Calculated properties

## an extra Cl atom in amorphous WN, in one cell, at the highest saddle of the easiest endless path, with nearby atoms W 2.18, N 2.28, W 2.41, W 2.68 Å away
DFT (r2SCAN) results
remark: a learned potential made the glass; no mode is imaginary here, as the unstable one also moves the host
vibrational frequency ν_min of Cl (lowest of 3 modes, fixed host): 147 cm^-1
second-highest of the three vibrational frequencies of Cl in the frozen host: 292 cm^-1
wavenumber of the highest of three localised chlorine modes in a rigid host: 519 cm^-1

## an extra Cl atom in amorphous Ti37Al27C36, in one cell, at the highest saddle of the easiest endless path, with nearby atoms Al 2.22, Al 2.26, Ti 2.35, Al 2.54 Å away
DFT (r2SCAN) results
remark: a learned potential made the glass; no mode is imaginary here, as the unstable one also moves the host
vibrational frequency ν_min of Cl (lowest of 3 modes, fixed host): 182 cm^-1
second-highest of the three vibrational frequencies of Cl in the frozen host: 248 cm^-1
wavenumber of the highest of three localised chlorine modes in a rigid host: 293 cm^-1

## subsurface interstitial Cl under the Si-terminated tetragonal WSi2(112) surface, 1.2 Cl atoms/nm², most stable site 2.15 to 4.3 Å deep
rev-vdW-DF2 results
remark: metastable, as a structure with a displaced host atom lies lower
vibrational wavenumber of Cl in the frozen host (lowest of its three modes): 270 cm^-1
Cl vibrational frequency (second highest of three modes, frozen lattice): 369 cm^-1
wavenumber ν̃ of the highest of three localised chlorine vibrations in a static lattice: 480 cm^-1